Calculated properties

[TASK] Si(001)/Si4O5N2 interface, Si dangling bond (backed by three Si, a centre of the Pb family) near the interface, depth in Si = 0.9 Å, relative to interface 1 (remark: one site in one model; the same calculation in HSE06 failed its lab check): U_eff = E(q+1) + E(q−1) − 2E(q) at q = 0 = 1.29 eV
[HSE06 (relaxed in HSE06)] N on O's site in amorphous InGaZnO4 of low density (5.53 g/cm³), at an O site originally bonded to Zn at 1.96 Å, In at 2.05 Å, In at 2.07 Å (remark: a learned potential made the glass; not checked against measurements, and a related check on crystals missed; one site in one model; includes a lasting rearrangement of the glass): effective U of the defect = 0.98 eV
[HSE06] interstitial O near the interface of amorphous HfO2 on amorphous In3GaZn2O8, 5.9 Å into the amorphous HfO2 from interface 1, bonded to 2 Hf + 1 O at charge +2, bonded to 3 Hf at charge -2 (remark: one site in one model; this method missed its lab check): U_eff = E(q+1) + E(q−1) − 2E(q) at q = 0 = 3.24 eV
[HSE06 (relaxed in HSE06)] interstitial O in amorphous In-Ga-Zn oxide (In:Ga:Zn = 5:1:6), at a site where it rests at charge 0 as a peroxide ion, with O bonded to Zn at 2.00 Å, In at 2.18 Å, and O bonded to Zn at 2.05 Å, In at 2.20 Å, In at 2.34 Å (remark: a learned potential made the glass; not checked against measurements, and a related check on crystals missed; one site in one model; includes a lasting rearrangement of the glass): effective U of the defect = -0.66 eV
[HISS] (O2)_i in a-Ga2O3, at the edge of a void, where it stays an S = 1 O2 molecule at net charge 0, neither O attached to a metal atom (remark: a learned potential made the glass; not checked against measurements, and a related check on crystals missed; one site in one model): effective U of the defect = -0.66 eV
[HISS] Ga vacancy near the interface of Al2O3 on GaN(0001), GaN (0001) Ga-face against Al2O3, interface 1, 6.1 Å into GaN, site bonded to 4 N (remark: one site in one model; the defect moves or rebonds away from this site; the same calculation in HSE06 missed its lab check): U_eff = E(q+1) + E(q−1) − 2E(q) at q = +3 = 1.19 eV
[TASK] hydrogen interstitial close to the amorphous Al2O3/amorphous InGaZnO4 interface, amorphous Al2O3 layer, 5.2 Å away from interface 2, bonded to 1 oxygen when the charge is +1 and to 1 aluminum when it is -1 (remark: one site in one model; the same calculation in HSE06 missed its lab check): U_eff = E(q+1) + E(q−1) − 2E(q) at q = 0 = -3.78 eV
[HSE06] molecule of O2 occupying an interstice in an amorphous oxide of In and Ga in the atomic ratio 3:1, next to a cavity, relaxed structure at charge 0: triplet O2 bound to In through one O at 2.64 Å, second O not metal-bound (remark: a learned potential made the glass; not checked against measurements, and a related check on crystals missed; one site in one model): effective U of the defect = 0.33 eV
[HSE06] N on O's site in amorphous In-Ga-Zn oxide (In:Ga:Zn = 10:1:1), mean over sites (remark: a learned potential made the glass; not checked against measurements, and a related check on crystals missed; a single hole may be bound too weakly): effective U of the defect = 0.02 eV
[TASK] an O vacancy near the interface of amorphous SiO2 on amorphous InGaZnO4, 0.7 Å into the amorphous InGaZnO4 from interface 2, at a site bonded to 1 In + 1 Si + 1 Zn (remark: one site in one model; a lower structure may be missing; the same calculation in HSE06 missed its lab check): U_eff = E(q+1) + E(q−1) − 2E(q) at q = +1 = -0.64 eV
[HSE06 (relaxed in HSE06)] +2 charged peroxide defect (self-trapped holes) in amorphous indium gallium zinc oxide (In:Ga:Zn = 1:3:2), residing within a few Å of an O atom with states at the top of the valence band, original first shell: 2 Ga at 1.84 and 1.86 Å, 1 Zn at 1.97 Å (remark: a learned potential made the glass; not checked against measurements, and a related check on crystals missed; one site in one model): effective U of the defect = -0.38 eV
[TASK] Ge dangling-bond defect of the Ge_2O≡Ge type near the interface of Al2O3 on Ge(001), 0.2 Å into the germanium from its lower (001) interface with Al2O3 (interface 2) (remark: one site in one model; the same calculation in HSE06 failed its lab check on Si and SiC): U_eff = E(q+1) + E(q−1) − 2E(q) at q = 0 = -0.01 eV
[DD-PBE0] O2_i molecule in a-In-Ga-Zn-O at an In:Ga:Zn atomic ratio of 2:1:2, next to a cavity, relaxed structure at charge 0: triplet O2 bound to Zn through one O at 2.36 Å, second O not metal-bound (remark: a learned potential made the glass; not checked against measurements, and a related check on crystals missed; one site in one model): effective U of the defect = 0.18 eV
[HISS] interstitial Hf near the interface of monoclinic HfO2(001) on amorphous SiO2, 1.1 Å into the amorphous SiO2 from interface 2, bonded to 5 O at charge +4, bonded to 6 O at charge -2 (remark: one site in one model; includes a wider rearrangement of the stack; the defect moves or rebonds away from this site; the same calculation in HSE06 missed its lab check): U_eff = E(q+1) + E(q−1) − 2E(q) at q = +2 = 2.21 eV, U_eff = E(q+1) + E(q−1) − 2E(q) at q = +1 = -0.95 eV, U_eff = E(q+1) + E(q−1) − 2E(q) at q = 0 = 2.15 eV, U_eff = E(q+1) + E(q−1) − 2E(q) at q = -1 = -0.24 eV
[HISS] V_O near the Al2O3/Si(001) interface, interface 2 (bottom Si(001) face against a-Al2O3), d = 3.8 Å into the Al2O3, site bonded to 3 Al atoms (remark: one site in one model; includes a wider rearrangement of the stack; not converged with the cell's size; an unsure charge correction; a lower structure may be missing; the same calculation in HSE06 missed its lab check): U_eff = E(q+1) + E(q−1) − 2E(q) at q = +1 = -0.81 eV
[HSE06] nitrogen substituting for oxygen in amorphous indium gallium zinc oxide (In:Ga:Zn = 3:1:1), 4-fold O site, pre-defect In–O distances 2.12/2.24/2.34/2.37 Å (remark: a learned potential made the glass; not checked against measurements, and a related check on crystals missed; a single hole may be bound too weakly; one site in one model; includes a lasting rearrangement of the glass): effective U of the defect = -0.77 eV
[HISS] V_N near the Si3N4/Si(001) interface, distance to interface 1 = 2.1 Å, in a-Si3N4, Si coordination number 3 (remark: one site in one model; the same calculation in HSE06 missed its lab check): U_eff = E(q+1) + E(q−1) − 2E(q) at q = 0 = 0.96 eV
[HISS] self-trapped holes (a peroxide at charge +2) in amorphous In-Zn oxide (In:Zn = 5:1), on atoms within a few Å of an O site at the top of the valence band, originally bonded to Zn at 1.90 Å, In at 2.09 Å, In at 2.22 Å (remark: a learned potential made the glass; not checked against measurements, and a related check on crystals missed; a single hole may be bound too weakly; one site in one model): effective U of the defect = -1.02 eV
[HISS] oxygen interstitial defect in a-Ga-Zn-O, Ga/Zn = 1/5, at a site where it rests at charge 0 as a peroxide ion, with O bonded to Ga at 1.93 Å, Zn at 2.03 Å, Zn at 2.18 Å, and O bonded to Zn at 2.07 Å, Ga at 2.25 Å (remark: a learned potential made the glass; not checked against measurements, and a related check on crystals missed; a single hole may be bound too weakly; one site in one model): effective U of the defect = -0.21 eV
[r²SCAN] O2_i molecule in a-In-Ga-Zn-O at an In:Ga:Zn atomic ratio of 1:1:4, at the edge of a void, where it stays an S = 1 O2 molecule at net charge 0, neither O attached to a metal atom (remark: a learned potential made the glass; not checked against measurements, and a related check on crystals missed; one site in one model; in a larger cell the conduction band may take its electrons): effective U of the defect = 0.47 eV
[r²SCAN] N_O in amorphous In-Zn oxide (In:Zn = 1:5), 4-fold O site, pre-defect Zn–O distances 1.94/1.96/1.96/2.03 Å (remark: a learned potential made the glass; not checked against measurements, and a related check on crystals missed; a single hole may be bound too weakly; one site in one model): effective U of the defect = 0.50 eV
[HISS] silicon dangling bond with one oxygen and two silicon neighbors close to the interface of a HfO2/SiO2 bilayer on Si(001) (model 2), 0.6 Å into the silicon from its lower (001) interface with SiO2 (interface 4) (remark: one site in one model; the same calculation in HSE06 failed its lab check): U_eff = E(q+1) + E(q−1) − 2E(q) at q = 0 = 1.19 eV
[DD-PBE0] oxygen interstitial defect in a-In-Ga-O, In/Ga = 2/1, site geometry at q = 0: peroxide, O(1)–In 2.14, 2.15 Å, O(2)–In 2.27, 2.28, 2.63 Å (remark: a learned potential made the glass; not checked against measurements, and a related check on crystals missed; a single hole may be bound too weakly; one site in one model; includes a lasting rearrangement of the glass; a lower form of another sort isn't counted): effective U of the defect = -1.50 eV
[HSE06] near-interfacial V_O in an amorphous Al2O3/InGaZn4O7 bilayer, both layers amorphous, interface 2, depth 1.4 Å into a-InGaZn4O7, CN(In) = 2, CN(Zn) = 2 (remark: one site in one model; not converged with the cell's size; a lower structure may be missing; this method missed its lab check): U_eff = E(q+1) + E(q−1) − 2E(q) at q = +1 = -0.66 eV
[HISS] O vacancy close to the GaN(1-100)/SiO2 interface, interface 2, depth 0.7 Å into a-SiO2, CN(Ga) = 1, CN(Si) = 1 (remark: one site in one model; not converged with the cell's size; the same calculation in HSE06 missed its lab check): U_eff = E(q+1) + E(q−1) − 2E(q) at q = +1 = -0.81 eV
[r²SCAN] peroxide state of self-trapped holes (charge +2) in amorphous In-Ga oxide with cation ratio In:Ga = 1:5, residing within a few Å of an O atom with states at the top of the valence band, original first shell: 2 Ga at 1.82 and 2.07 Å, 1 In at 2.08 Å (remark: a learned potential made the glass; not checked against measurements, and a related check on crystals missed; a single hole may be bound too weakly; one site in one model; a lower form of another sort isn't counted; the holes would rather be in the valence band): effective U of the defect = 0.24 eV
[HISS] an N vacancy near the interface of Al2O3 on Al0.25Ga0.75N(0001), 1.5 Å into the Al0.25Ga0.75N from interface 1, the Ga face, (0001), of Al0.25Ga0.75N against Al2O3, at a site bonded to 1 Al + 3 Ga (remark: one site in one model; the same calculation in HSE06 missed its lab check): U_eff = E(q+1) + E(q−1) − 2E(q) at q = -1 = 1.01 eV, U_eff = E(q+1) + E(q−1) − 2E(q) at q = -2 = 0.01 eV
[r²SCAN] O at an interstitial site in amorphous In-Ga-Zn oxide (In:Ga:Zn = 2:1:3 at. ratio), at a site where it rests at charge 0 as a peroxide ion, with O bonded to Zn at 1.90 Å, Zn at 2.05 Å, and O bonded to Zn at 2.08 Å, Zn at 2.12 Å, In at 2.14 Å (remark: a learned potential made the glass; not checked against measurements, and a related check on crystals missed; a single hole may be bound too weakly; one site in one model): effective U of the defect = -0.10 eV
[r²SCAN] interstitial C near the interface of SiO2 on the polar faces of 4H-SiC, 4.2 Å into the 4H-SiC from interface 1, the Si face, (0001), of 4H-SiC against SiO2, bonded to 1 C + 2 Si at charge +2, bonded to 1 C + 3 Si at charge -2 (remark: one site in one model; a lower state of another sort isn't counted; its depth differs with its charge; the same calculation in HSE06 missed its lab check): U_eff = E(q+1) + E(q−1) − 2E(q) at q = 0 = 1.09 eV, U_eff = E(q+1) + E(q−1) − 2E(q) at q = -1 = 0.55 eV
[DD-PBE0] +2 charged peroxide defect (self-trapped holes) in amorphous indium gallium zinc oxide (In:Ga:Zn = 4:1:1), on atoms within a few Å of an O site at the top of the valence band, originally bonded to Ga at 1.83 Å, Zn at 1.94 Å, Zn at 2.10 Å, In at 2.17 Å (remark: a learned potential made the glass; not checked against measurements, and a related check on crystals missed; a single hole may be bound too weakly; one site in one model; includes a lasting rearrangement of the glass; a lower form of another sort isn't counted): effective U of the defect = -1.07 eV
[TASK] •Si≡O3 defect near the SiO2/Si(111) interface, 4.8 Å deep in a-SiO2, measured from interface 2 (remark: one site in one model; the same calculation in HSE06 missed its lab check): U_eff = E(q+1) + E(q−1) − 2E(q) at q = 0 = 2.33 eV
[DD-PBE0] O2_i molecule in a-In-Ga-Zn-O at an In:Ga:Zn atomic ratio of 2:1:1, at the edge of a void, where it stays an S = 1 O2 molecule at net charge 0, neither O attached to a metal atom (remark: a learned potential made the glass; not checked against measurements, and a related check on crystals missed; one site in one model): effective U of the defect = 0.46 eV